The C–vacancy complex in Au (Fm-3m) was studied in RPBE on rescaled r²SCAN geometries (remark: not checked against measurements), where its base-10 logarithm of the number of vacancies per host atom needed to bind half of the carbon atoms at 100 °C equals -3.2, its base-10 logarithm of the number of vacancies per host atom needed to bind half of the carbon atoms at 400 °C equals -2.1 and its base-10 logarithm of the number of vacancies per host atom needed to bind half of the carbon atoms at 800 °C equals -1.6.